Computed values

[r2SCAN] calcite-type scandium borate: D_calc = 3.44 g/cm3, decomposition energy (negative if stable) = -18 meV per atom, atomisation energy per atom = 7.02 eV atom⁻¹; vs expt.: density 3.47 g/cm³ (calcite, X-ray)
[r2SCAN] Na2SrCl4 in Cmcm: D_calc = 2.63 g/cm3, decomposition energy (negative if stable) = 26 meV per atom, atomisation energy per atom = 3.70 eV atom⁻¹
[r2SCAN] Nb6Ni16Si7 in Fm-3m: D_calc = 8.08 g/cm3, decomposition energy (negative if stable) = -61 meV per atom, atomisation energy per atom = 5.63 eV atom⁻¹, Fermi-level density of states = 0.63 per eV per atom
[r2SCAN+rVV10] IrSb2 in P2_1/c: D_calc = 10.90 g/cm3, decomposition energy (negative if stable) = -87 meV per atom, atomisation energy per atom = 4.83 eV atom⁻¹; vs expt.: density 10.98 g/cm³ (300 K)
[r2SCAN] Ba2PtGe3 in P6/mmm: D_calc = 7.00 g/cm3, decomposition energy (negative if stable) = 15 meV per atom, atomisation energy per atom = 4.38 eV atom⁻¹, Fermi-level density of states = 0.40 per eV per atom
[r2SCAN] SrBi2Nb2O9 in I4/mmm: D_calc = 7.38 g/cm3, decomposition energy (negative if stable) = 25 meV per atom, atomisation energy per atom = 5.67 eV atom⁻¹; vs expt.: SrBi2Nb2O9 (Cmc21): density 7.275 g/cm³ (from XRD lattice parameters)
[r2SCAN] K3Nb8O21 in P6_3/mcm: D_calc = 4.52 g/cm3, decomposition energy (negative if stable) = -5 meV per atom, atomisation energy per atom = 6.39 eV atom⁻¹, Fermi-level density of states = 0.18 per eV per atom
[r2SCAN] VSb6O12 in R-3: D_calc = 5.63 g/cm3, decomposition energy (negative if stable) = 155 meV per atom, atomisation energy per atom = 4.32 eV atom⁻¹, Fermi-level density of states = 0.32 per eV per atom